crystal & symmetry & system & theory & valence band maximum below the vacuum level [eV] \\
\hline
monoclinic BiScO$_{3}$(001) slab & C2/m & top layer O, then Bi, from the bulk band edges & r2SCAN & 5.41 \\
cubic Bi$_{12}$SnO$_{20}$(310) slab & I23 & top layer Bi (out of Bi$_{2}$O$_{4}$), then a half-occupied layer of O, O, 2 O, a half-occupied layer of O, BiO$_{4}$ (out of Bi$_{2}$O$_{4}$) and Bi$_{2}$O, from the bulk band edges & HSE06 & 5.77 \\
cubic ordered In$_{0.875}$Al$_{0.125}$As(110) slab & F$\bar{4}$3m & top layer As, then In$_{4}$As$_{2}$, from the bulk band edges & r2SCAN+rVV10 & 5.13 \\
trigonal MgZnMnF$_{6}$(10$\bar{1}$0) slab & P$\bar{3}$1c & top layer a half-occupied layer of Mn$_{2}$F$_{4}$, then MgZnF$_{4}$, from the bulk band edges & HSE06 & 7.13 \\
monoclinic MgCd$_{2}$Te$_{3}$(33$\bar{1}$) slab & Cc & top layer MgCd$_{2}$Te$_{3}$, then MgCd$_{2}$Te$_{3}$, from the bulk band edges & HSE06 & 5.98 \\
alpha-Ga$_{2}$O$_{3}$(0001) slab & - & top layer Ga, then 3 O, from the bulk band edges & r2SCAN & 7.03 \\
tetragonal ordered Sr$_{0.5}$Ca$_{0.5}$ZnF$_{4}$(101) slab & I$\bar{4}$ & top layer SrF, then F, from the bulk band edges & r2SCAN & 6.96 \\
tetragonal ordered AgIn$_{0.5}$Ga$_{0.5}$S$_{2}$(101) slab & I$\bar{4}$ & top layer S, then Ga, from the bulk band edges & HSE06 & 6.55 \\
InSb2S4F & C2/m & (001) surface, ending in SbS over S, from the bulk band edges & HSE06 & 5.57 \\
hexagonal La$_{3}$AgSiS$_{7}$(10$\bar{1}$0) slab & P6$_{3}$ & top layer S, then S and La, from the bulk band edges & HSE06 & 6.27 \\
cubic Zn$_{3}$BeTe$_{4}$(210) slab & P$\bar{4}$3m & top layer a half-occupied layer of Zn, then Te, Zn (out of ZnBe) and Te, from the bulk band edges & HSE06 & 5.22 \\
tetragonal Zn$_{2}$GaPN$_{4}$(001) slab & I$\bar{4}$ & top layer a half-occupied layer of N, then ZnGa, from the bulk band edges & r2SCAN & 5.60 \\